clean (0001) facet of Ru, reaction HfCp2Cl2 → C10H9Cl2Hf* + H* (by C-H scission; HfCp2Cl2 = dichlorobis(cyclopentadienyl)hafnium) at a full inhibitor layer of butanethiol (bound by BuSH → C4H9S* + ½ H2; 5.7 per nm²), less one molecule per cell,, in-plane cell area 1.57 nm²
functional: r2SCAN+rVV10
remark: not checked against measurements
ΔE_rxn (separated reactants → adsorbed products): 0.46 eV

MoO(C2H4)Cl3* → MoOCl3* + C2H4* on Mo(110)
functional: RPBE//rev-vdW-DF2
remark: this method puts whole depositions too far uphill
reaction energy with each species adsorbed separately: -0.59 eV

W(110) with a terrace F coverage of 0.9 nm⁻², etch step *WF4 + *F → WF5(g) (the W is an adatom, and takes F from the terrace), 1.13 nm² slab cell
functional: RPBE//r2SCAN+rVV10
remark: not checked against measurements; the open-shell product is less sure
reaction energy including product desorption: 2.91 eV
desorption energy (E_des) of the gas-phase product: 2.28 eV
product desorption energy, starting from its lowest-energy adsorption mode found: 2.35 eV

elementary step CH3C(CH2)2NH2* → CH3C(CH)(CH2)NH2* + H* on β-Mo2N(001) (Mo/N termination)
functional: r2SCAN+rVV10//rev-vdW-DF2
remark: not checked against measurements
reaction energy with each species adsorbed separately: 0.06 eV